Computed values

At the GGA-PBEsol level, neutral V(Zr) in Co2ZrSi2 (space group I4/mmm) (25 atoms per supercell) shows an average outward relaxation of the first-neighbor shell around the defect of -0.002 Å and a largest atomic shift in the host crystal of 0.064 Å.
At the PBE+D3(BJ) level, neutral V(S) in WSTe (space group P-6m2) ((0001)-oriented, in-plane biaxial strain of -1.2%, supercell size 24 atoms) shows an average outward relaxation of the first-neighbor shell around the defect of -0.025 Å and a largest atomic shift in the host crystal of 0.033 Å.